DFT results

compound, space group, functional, width of hyperbolic range [eV], mean interband ε2 from 800 to 2500 nm
La-Sc-Sn compound La2ScSn, "P4/mmm, no. 123", DFT-r2SCAN, 0.00, 39
Y-Ag-Zn compound YAg4Zn2, "I4/mmm, no. 139", DFT-r2SCAN, 0.00, 38
ScCo4Si2, P42/mnm, DFT-r2SCAN, 0.00, 43
calcium palladium phosphide CaPdP, "P-6m2, no. 187", DFT-r2SCAN, 0.69, 9.1